Compound  Space group  Case  Method  Result
hexagonal Gd2O3  P-3m1  (11-20) surface, 7.4 Å film  PET-OMat-S+D3(BJ) (machine-learned potential)  surface energy per unit area 1.6 J m-2
CoSc2SiGe  C2/m  -  SevenNet-0 (machine-learned potential)  E_form -0.9 eV per atom
HfLi2Na2O4  C2/m  (001) face, 18.4 Å thick film  HSE06  calculated Eg^dir 4.210 eV
Bi3Sr2  C2/m  Ag substitutional on Bi (AgBi) (9-fold site), 1 of 15 replaced  r²SCAN  substitution energy 0.3 eV
Ga6InAs4Sb3  P1  neutral Sb on the Ga site (SbGa) (site 2 of 6), supercell size: 28 atoms, reference: pure elements  PBEsol  E_f 1.9 eV
Hg4PbSe5  Imm2  -  HSE06  cell volume per atom 31 Å³/atom
CrNi7  P-6m2  Au substituting for Ni (site 3 of 3), 1 in 21  PBEsol  DOS within ~0.4 eV of EF 1.758 states/eV per atom; near-EF spin polarization 4.49 %; total magnetic moment per cell 7.35 μB; largest local spin magnetic moment μ_spin 1.437 μB
orthorhombic LaYO3  Pnma  (001) surface, 11.7 Å film  HSE06  calculated band gap 4.2 eV